## adsorbed NH3 on the Ni-terminated (100) surface of δ-Ni2Si (axis setting b < a < c), supercell area of 1.05 nm²
rev-vdW-DF2 results
remark: the program warned about an electronic state
work function at a coverage of 7.6 per nm²: 2.44 eV
mean atoms-in-molecules (Bader) net charge per adsorbate at 7.6 per square nanometre: -0.04 e